1. Hg₂O(NO₃) (P2₁/c): r2SCAN+rVV10 and r2SCAN frequency of the most intense IR-active phonon 1285 cm-1, intensity of the strongest IR band 1006 km/mol, sum of IR intensities 3446 km/mol, max. polar LO freq. 1417 cm-1
2. InRhO₃ (Pnma): r2SCAN frequency of the most intense IR-active phonon 599 cm-1, intensity of the strongest IR band 504 km/mol, sum of IR intensities 2668 km/mol, max. polar LO freq. 691 cm-1
3. Ca2Ag3TaO6 (C2/m): r2SCAN frequency of the most intense IR-active phonon 530 cm-1, intensity of the strongest IR band 3570 km/mol, sum of IR intensities 9076 km/mol, max. polar LO freq. 693 cm-1
4. PtP₂O₇ (P2₁/c): r2SCAN frequency of the most intense IR-active phonon 1005 cm-1, intensity of the strongest IR band 1914 km/mol, sum of IR intensities 10623 km/mol, max. polar LO freq. 1185 cm-1
5. Sr₃Pd₂O₆ (C2/c): r2SCAN frequency of the most intense IR-active phonon 489 cm-1, intensity of the strongest IR band 1324 km/mol, sum of IR intensities 6191 km/mol, max. polar LO freq. 617 cm-1
6. Y₆IrO₁₂ (R-3): PBEsol+U frequency of the most intense IR-active phonon 422 cm-1, intensity of the strongest IR band 3621 km/mol, sum of IR intensities 20420 km/mol, max. polar LO freq. 655 cm-1
7. ZnWN₂ (P6₃/mmc): r2SCAN frequency of the most intense IR-active phonon 509 cm-1, intensity of the strongest IR band 1327 km/mol, sum of IR intensities 2513 km/mol, max. polar LO freq. 720 cm-1
8. LiMnP₃O₉ (P2₁2₁2₁): r2SCAN+U and HSE06 frequency of the most intense IR-active phonon 960 cm-1, intensity of the strongest IR band 1185 km/mol, sum of IR intensities 9892 km/mol, max. polar LO freq. 1309 cm-1
9. Na₅Nd₄Ge₄O₁₆F (I-4): r2SCAN frequency of the most intense IR-active phonon 748 cm-1, intensity of the strongest IR band 2902 km/mol, sum of IR intensities 16315 km/mol, max. polar LO freq. 838 cm-1
10. Se₂O₂F₂ (C2): r2SCAN+rVV10 and r2SCAN frequency of the most intense IR-active phonon 815 cm-1, intensity of the strongest IR band 888 km/mol, sum of IR intensities 3494 km/mol, max. polar LO freq. 883 cm-1
11. Ba₃TiMo₂O₉ (C2): r2SCAN+U and PBEsol+U frequency of the most intense IR-active phonon 258 cm-1, intensity of the strongest IR band 6094 km/mol, sum of IR intensities 25672 km/mol, max. polar LO freq. 735 cm-1
12. Ca₇CuPt₂O₁₂ (C2): r2SCAN and HSE06 frequency of the most intense IR-active phonon 521 cm-1, intensity of the strongest IR band 1884 km/mol, sum of IR intensities 13743 km/mol, max. polar LO freq. 672 cm-1
13. Bi₃SbTe₆ (P2₁/m): r2SCAN+rVV10 and r2SCAN frequency of the most intense IR-active phonon 70 cm-1, intensity of the strongest IR band 1547 km/mol, sum of IR intensities 3819 km/mol, max. polar LO freq. 166 cm-1
14. Sr₂MgUO₆ (P2₁/c): r2SCAN frequency of the most intense IR-active phonon 557 cm-1, intensity of the strongest IR band 1059 km/mol, sum of IR intensities 7339 km/mol, max. polar LO freq. 689 cm-1
15. Sr₂Ca₂Bi₂Se (I4/mmm): r2SCAN+rVV10 and r2SCAN frequency of the most intense IR-active phonon 352 cm-1, intensity of the strongest IR band 383 km/mol, sum of IR intensities 1906 km/mol, max. polar LO freq. 358 cm-1
16. NiCo₄VS₈ (R3m): r2SCAN+U and HSE06 frequency of the most intense IR-active phonon 238 cm-1, intensity of the strongest IR band 232 km/mol, sum of IR intensities 1699 km/mol, max. polar LO freq. 445 cm-1
17. Zr₃Pd₄Sb₄ (I-42m): r2SCAN frequency of the most intense IR-active phonon 202 cm-1, intensity of the strongest IR band 893 km/mol, sum of IR intensities 1623 km/mol, max. polar LO freq. 219 cm-1
18. SrVSi2O6 (C2/c): r2SCAN+U and HSE06 frequency of the most intense IR-active phonon 851 cm-1, intensity of the strongest IR band 1098 km/mol, sum of IR intensities 6821 km/mol, max. polar LO freq. 1127 cm-1
19. BaTaSbO₆ (P-31c): r2SCAN frequency of the most intense IR-active phonon 458 cm-1, intensity of the strongest IR band 3161 km/mol, sum of IR intensities 7234 km/mol, max. polar LO freq. 690 cm-1
20. KScMo2O8 (P-3m1): r2SCAN frequency of the most intense IR-active phonon 794 cm-1, intensity of the strongest IR band 6669 km/mol, sum of IR intensities 11677 km/mol, max. polar LO freq. 976 cm-1
21. Ca₂Pd₃O₈ (R-3m): r2SCAN frequency of the most intense IR-active phonon 503 cm-1, intensity of the strongest IR band 5340 km/mol, sum of IR intensities 8456 km/mol, max. polar LO freq. 665 cm-1
22. CsAgCl2 (Cmcm): r2SCAN+rVV10 and r2SCAN frequency of the most intense IR-active phonon 94 cm-1, intensity of the strongest IR band 120 km/mol, sum of IR intensities 350 km/mol, max. polar LO freq. 224 cm-1
23. SrMoF₇ (P2₁): r2SCAN+U and HSE06 frequency of the most intense IR-active phonon 519 cm-1, intensity of the strongest IR band 665 km/mol, sum of IR intensities 2759 km/mol, max. polar LO freq. 682 cm-1
24. Ag₂B₂SeS₃ (C2): r2SCAN frequency of the most intense IR-active phonon 636 cm-1, intensity of the strongest IR band 658 km/mol, sum of IR intensities 3087 km/mol, max. polar LO freq. 682 cm-1